DFT results

gallium(I) chloride (C2/m) / M08-SO / computed electronic band gap: 2.5 eV
InAl₂NP₂ (Imm2) / hybrid DFT (HSE06) / computed electronic band gap: 1.8 eV